{"compound": "Pb₂ZnCdSb₄", "space_group": "I4̄", "method": "AM05", "density of states N(E) averaged over approximately EF ± 0.2 eV [states/eV per atom]": 0.134}
{"compound": "AlGeSi6", "space_group": "R3", "system": "on the lattice of SnGeSi6", "method": "optB88-vdW", "density of states N(E) averaged over approximately EF ± 0.2 eV [states/eV per atom]": 0.263}
{"compound": "Ru₂BaC₂", "space_group": "I4/mmm", "method": "LDA", "density of states N(E) averaged over approximately EF ± 0.2 eV [states/eV per atom]": 0.467}
{"compound": "PtRuMoW", "space_group": "Pmmm", "method": "OFR2", "density of states N(E) averaged over approximately EF ± 0.2 eV [states/eV per atom]": 0.566, "⟨vF⟩ [10⁵ m/s]": 5.812}
{"compound": "AgCdZrHf", "space_group": "P4mm", "method": "optB86b-vdW", "density of states N(E) averaged over approximately EF ± 0.2 eV [states/eV per atom]": 0.481, "⟨vF⟩ [10⁵ m/s]": 4.543}
{"compound": "orthorhombic platinum monosilicide", "system": "+6.75% shear strain between [010] and [100]", "method": "HSE06", "density of states N(E) averaged over approximately EF ± 0.2 eV [states/eV per atom]": 0.188, "E_strain [meV/atom]": 12.78, "shearing stress (τ) [GPa]": 4.112}
{"compound": "AgEuSeF", "space_group": "P4/nmm", "system": "+3% uniaxial strain along [110], other dimensions held", "method": "r²SCAN", "density of states N(E) averaged over approximately EF ± 0.2 eV [states/eV per atom]": 2.451, "spin polarisation of the electronic states near the Fermi level [%]": 99.31, "maximum atom-resolved spin moment [μ_B]": 6.815, "E_strain [meV/atom]": 5.240, "σ_uniaxial (tensile > 0) [GPa]": 2.684}
{"compound": "AlCuNb₄", "space_group": "I422", "method": "AM05", "density of states N(E) averaged over approximately EF ± 0.2 eV [states/eV per atom]": 0.884}
{"compound": "LiBaN", "space_group": "P42/mmc", "method": "r²SCAN", "density of states N(E) averaged over approximately EF ± 0.2 eV [states/eV per atom]": 0.050}
{"compound": "YSc2GaO", "space_group": "P4/mmm", "method": "vdW-DF2", "density of states N(E) averaged over approximately EF ± 0.2 eV [states/eV per atom]": 0.700, "free-carrier plasma energy averaged over all directions [eV]": 3.722, "Drude ħω_p (ab-plane component) [eV]": 3.636, "Drude plasma frequency for light polarized along c [eV]": 3.888, "ρ × λ (directional average) [10⁻¹⁶ Ω m²]": 13.37, "resistivity–mean free path product in the basal plane [10⁻¹⁶ Ω m²]": 13.61}
{"compound": "Zn₇Mo", "space_group": "Fm3̄m", "method": "LDA", "density of states N(E) averaged over approximately EF ± 0.2 eV [states/eV per atom]": 0.304}
{"compound": "NiMoTi₂", "space_group": "P4/mmm", "method": "PBEsol", "density of states N(E) averaged over approximately EF ± 0.2 eV [states/eV per atom]": 0.922, "shear modulus (VRH average) [GPa]": 50.43, "Hill Young's modulus EH [GPa]": 138.0, "C11 [GPa]": 255.8, "C12 [GPa]": 163.6, "C13 [GPa]": 111.9}